DFT results

Crystal	Symmetry	Case	Method	Remark	Result
Cd3HgSe2Te2	P3m1, No. 156	-	vdW-DF3-opt1	-	ΔH_f -0.38 eV per atom
ε1-Cu3Ge	Pmmn	-	MACE-MPA-0 (machine-learned potential)	-	V/N 12.9 A^3/atom
CdSiF6	R-3, No. 148	-	HSE06 hybrid DFT	doubtful: it includes the strain energy of another functional's geometry	ΔH_f -2.96 eV per atom
half-Heusler HfIrAs	F-43m, No. 216	-	HSE06 hybrid DFT	-	average electron effective mass 0.07 m_0
Ti2Pt2NiCuAl2	P-4m2	-	HSE06 hybrid DFT	-	lowest optical phonon frequency at Γ (imaginary shown as negative) 30.77 cm⁻¹
CaPtSn2Si	I4mm	-	HSE06 hybrid DFT	-	V/N 22.5 A^3/atom
NiPtAl2	I-4m2, No. 119	-	HSE06 hybrid DFT	without LO-TO splitting	maximum zone-center phonon frequency (no LO-TO splitting) 371 cm⁻¹
orthorhombic germanium(II) sulfide	Pnma, No. 62	-	r2SCAN+rVV10	-	highest phonon frequency at q = 0 for the cell used in the calculation 337.9 cm⁻¹
CaGeTe2	R-3m, No. 166	under 3 GPa pressure	DFT (PBEsol)	-	static ε_r 32.8
LaZn2GaAl	Imm2, No. 44	-	PET-OMat-S (machine-learned potential)	-	ΔH_f -0.49 eV per atom
LiIn3P2Se2	P-4m2, No. 115	-	DFT (PBEsol)	-	V/N 25.5 A^3/atom
InGaY4As6	Cm, No. 8	-	r2SCAN meta-GGA	doubtful	ΔH_f -1.03 eV per atom